DFT results

Fe3CoB4 (space group Imm2), +1% uniaxial strain along [100], other dimensions held by DFT-PBE => mean nearest-neighbour (NN) spacing 1.968 angstrom, smallest first-neighbour distance of boron 1.799 angstrom, longest B–X distance (X = first-shell neighbor) 1.809 angstrom
CuO (cupric oxide) (space group No. 131), constrained to the AgO lattice by DFT-PBE => mean nearest-neighbour (NN) spacing 2.155 angstrom, average distance from the Cu site to its 4 nearest neighbors 2.155 angstrom
HfSeTe, nanosheet, biaxial in-plane strain ε = +1.5% by DFT-PBEsol => mean nearest-neighbour (NN) spacing 2.731 angstrom, vertical distance between the top and bottom atoms 3.284 angstrom, smallest first-neighbour distance of tellurium 2.884 angstrom, longest Te–X distance (X = first-shell neighbor) 2.884 angstrom
ZrCuSi₂ (space group No. 129), -3% biaxial strain in (001), no Poisson relaxation by DFT-PBE => mean nearest-neighbour (NN) spacing 2.500 angstrom, smallest first-neighbour distance of zirconium 2.684 angstrom, longest Zr–X distance (X = first-shell neighbor) 3.017 angstrom
MnNiB₂P₂ (space group No. 6), +2.4% biaxial strain in (010), no Poisson relaxation by DFT-PBEsol => mean nearest-neighbour (NN) spacing 2.039 angstrom, smallest first-neighbour distance of phosphorus 1.986 angstrom, longest P–X distance (X = first-shell neighbor) 2.457 angstrom
LuAlO₃ (LuAP) (space group No. 8), constrained to the InAlO₃ lattice by DFT-PBE => mean nearest-neighbour (NN) spacing 1.924 angstrom, mean radius of the first coordination shell around the lutetium site 2.185 angstrom
V4AlS8 (space group F-43m), +3.38% shear strain between [001] and [110] by DFT-PBE => mean nearest-neighbour (NN) spacing 2.290 angstrom, smallest first-neighbour distance of sulfur 2.263 angstrom, longest S–X distance (X = first-shell neighbor) 2.557 angstrom
TiWO₅ (space group No. 26), [001]–[010] shear strain: +1.5% by DFT-PBEsol => mean nearest-neighbour (NN) spacing 1.790 angstrom, smallest first-neighbour distance of tungsten 1.720 angstrom, longest W–X distance (X = first-shell neighbor) 1.881 angstrom
Zr7NiSi8 (space group Pm), on the lattice of Ti7NiSi8 by DFT (r2SCAN) => mean nearest-neighbour (NN) spacing 2.436 angstrom, average distance from the Zr site to its 7 nearest neighbors 2.638 angstrom
AlN (aluminum nitride), [0001]–[112̄0] shear strain: +2.4% by DFT (r2SCAN) => mean nearest-neighbour (NN) spacing 1.882 angstrom, smallest first-neighbour distance of aluminum 1.882 angstrom, longest Al–X distance (X = first-shell neighbor) 1.899 angstrom
NbTi3C4 (space group R-3m), +2% biaxial strain in the (0001) plane, other dimensions held by DFT (LDA) => mean nearest-neighbour (NN) spacing 2.177 angstrom, smallest first-neighbour distance of titanium 2.164 angstrom, longest Ti–X distance (X = first-shell neighbor) 2.189 angstrom
Pb₆W₂O₁₀Br₃Cl (space group No. 38), +2% strain along [001], no Poisson relaxation by DFT-PBE => mean nearest-neighbour (NN) spacing 2.281 angstrom, smallest first-neighbour distance of tungsten 1.733 angstrom, longest W–X distance (X = first-shell neighbor) 1.941 angstrom
Hf₃ZrO₈ (space group No. 115), +1.5% biaxial strain in (100), no Poisson relaxation by DFT-PBEsol => mean nearest-neighbour (NN) spacing 2.062 angstrom, smallest first-neighbour distance of zirconium 2.065 angstrom, longest Zr–X distance (X = first-shell neighbor) 2.080 angstrom
NiS (space group R3m), on the lattice of NiSe by DFT-PBEsol => mean nearest-neighbour (NN) spacing 2.287 angstrom, average distance from the S site to its 5 nearest neighbors 2.375 angstrom
InAlO3 (space group R3m), -2.25% biaxial strain in the (10-10) plane, other dimensions held by DFT-PBE => mean nearest-neighbour (NN) spacing 1.922 angstrom, smallest first-neighbour distance of aluminum 1.861 angstrom, longest Al–X distance (X = first-shell neighbor) 1.878 angstrom
MgZnSSe (space group No. 156), constrained to the CdZnSSe lattice by DFT-PBE => mean nearest-neighbour (NN) spacing 2.491 angstrom, average distance from the Mg site to its 4 nearest neighbors 2.554 angstrom
SnSiC₂ (space group No. 186), [11̄00]–[0001] shear strain: +3% by DFT-PBE => mean nearest-neighbour (NN) spacing 1.964 angstrom, smallest first-neighbour distance of carbon 1.872 angstrom, longest C–X distance (X = first-shell neighbor) 2.213 angstrom
SnC (space group P63mc), +3% shear strain between [1-100] and [11-20] by DFT-PBEsol => mean nearest-neighbour (NN) spacing 2.171 angstrom, smallest first-neighbour distance of carbon 2.170 angstrom, longest C–X distance (X = first-shell neighbor) 2.188 angstrom
CdSn₃O₄, nanosheet by DFT (r2SCAN) => mean nearest-neighbour (NN) spacing 2.164 angstrom, vertical distance between the top and bottom atoms 2.280 angstrom, length of lattice vector a 4.176 angstrom, cell length b 7.240 angstrom, average distance from the Cd site to its 4 nearest neighbors 2.197 angstrom
In₃Al₂NP₄ (space group No. 8), constrained to the Ga₃Al₂NP₄ lattice by DFT-PBEsol => mean nearest-neighbour (NN) spacing 2.214 angstrom, average distance from the In site to its 4 nearest neighbors 2.339 angstrom
YCl₃ (yttrium chloride), nanosheet, biaxial in-plane strain ε = -1.5% by DFT-PBE => mean nearest-neighbour (NN) spacing 2.648 angstrom, vertical distance between the top and bottom atoms 3.013 angstrom, smallest first-neighbour distance of chlorine 2.648 angstrom, longest Cl–X distance (X = first-shell neighbor) 2.648 angstrom
Hg6ZnSeTe6 (space group R3m), +2% uniaxial strain along [0001], other dimensions held by DFT-PBEsol => mean nearest-neighbour (NN) spacing 2.777 angstrom, smallest first-neighbour distance of zinc 2.657 angstrom, longest Zn–X distance (X = first-shell neighbor) 2.680 angstrom
Ga2SeS, sheet, +1% uniaxial strain along a shortest lattice vector by DFT-PBE => mean nearest-neighbour (NN) spacing 2.436 angstrom, vertical distance between the top and bottom atoms 4.737 angstrom, smallest first-neighbour distance of selenium 2.476 angstrom, longest Se–X distance (X = first-shell neighbor) 2.482 angstrom, in-plane transverse strain -0.241 %
Sn₂OF₂ (space group No. 12), +1.6% biaxial strain in (100), no Poisson relaxation by rev-vdW-DF2 => mean nearest-neighbour (NN) spacing 2.136 angstrom, smallest first-neighbour distance of oxygen 2.084 angstrom, longest O–X distance (X = first-shell neighbor) 2.129 angstrom
In4Se3 (space group R-3m), on the lattice of Bi4Se3 by rev-vdW-DF2 => mean nearest-neighbour (NN) spacing 2.965 angstrom, average distance from the In site to its 6 nearest neighbors 3.193 angstrom
Li₄AgCl₅ (space group No. 166), +2% strain along [112̄0], no Poisson relaxation by DFT-PBE => mean nearest-neighbour (NN) spacing 2.604 angstrom, smallest first-neighbour distance of lithium 2.576 angstrom, longest Li–X distance (X = first-shell neighbor) 2.624 angstrom
AgBiOTe (space group No. 129), [100]–[001] shear strain: +3.38% by DFT-PBEsol => mean nearest-neighbour (NN) spacing 2.591 angstrom, smallest first-neighbour distance of oxygen 2.350 angstrom, longest O–X distance (X = first-shell neighbor) 2.374 angstrom
Sc₂GaAlO₆ (space group No. 8), constrained to the In₂GaAlO₆ lattice by DFT (r2SCAN) => mean nearest-neighbour (NN) spacing 1.920 angstrom, mean radius of the first coordination shell around the scandium site 2.149 angstrom
Na₅Cl₃I₂ (space group No. 12), +1% biaxial strain in (001), no Poisson relaxation by DFT-PBE => mean nearest-neighbour (NN) spacing 2.905 angstrom, smallest first-neighbour distance of sodium 2.789 angstrom, longest Na–X distance (X = first-shell neighbor) 3.289 angstrom
Ge2ZrSnO6 (space group R3m), +2% biaxial strain in the (10-10) plane, other dimensions held by DFT-PBEsol => mean nearest-neighbour (NN) spacing 2.009 angstrom, smallest first-neighbour distance of oxygen 1.999 angstrom, longest O–X distance (X = first-shell neighbor) 2.229 angstrom
V2O5 (space group Pmmn), on the lattice of Ta2O5 by DFT (r2SCAN) => mean nearest-neighbour (NN) spacing 1.748 angstrom, average distance from the V site to its 6 nearest neighbors 2.009 angstrom
InGaN2 (space group P3m1), +1.2% shear strain between [0001] and [1-100] by DFT-PBEsol => mean nearest-neighbour (NN) spacing 1.992 angstrom, smallest first-neighbour distance of nitrogen 1.923 angstrom, longest N–X distance (X = first-shell neighbor) 2.171 angstrom